r²SCAN+rVV10 gives the reaction Si-N + H2S → Si-SH + H-N of one molecule with one Si-N bond in hydrogenated amorphous silicon carbon nitride (SiCN:H) with 39 at.% H (model composition Si36N22C28H54) (at one 1.73 Å bond picked as typical, with the attacked Si bonded to 2 N and 2 C, and the leaving N to 1 H and 2 Si at angles of 121° and 123° to the bond, at the transition state) (remark: the glass is a bond-switching model; the attacked bond doesn't fully break) an imaginary frequency ν‡ with the rest of the glass network frozen of 158 cm^-1, a Si(attacked)–N(leaving) distance of 1.88 angstrom, a Si(attacked)–S(molecule) distance of 2.99 angstrom, a S–H distance (S from the molecule, H the transferred atom) of 2.05 angstrom and a N(leaving)–H(transferred) distance of 1.06 angstrom.

r²SCAN+rVV10 predicts that the reaction B-N + HF → B-F + H-N of one molecule with one B-N bond in amorphous SiBCN containing 8 atomic percent hydrogen (modeled as Si28B24N54C8H10) (at one 1.45 Å bond picked for a low transition state and for a low product, with the attacked B bonded to 3 N, and the leaving N to 1 H and 2 B at angles of 104° and 118° to the bond, at the transition state) (remark: the glass is a bond-switching model; the highest of 2 saddles; the attacked bond doesn't fully break) has an imaginary frequency ν‡ with the rest of the glass network frozen of 77 cm^-1, a B(attacked)–N(leaving) distance of 1.47 angstrom, a B(attacked)–F(molecule) distance of 2.57 angstrom, a F–H distance (F from the molecule, H the transferred atom) of 1.01 angstrom and a N(leaving)–H(transferred) distance of 1.55 angstrom.